Calculations on CsRb₂NbSe₃Te (Cm) (+2% [010] uniaxial strain) with HSE06 (remark: without LO-TO splitting) yield a highest Γ-point phonon frequency of 323 cm⁻¹.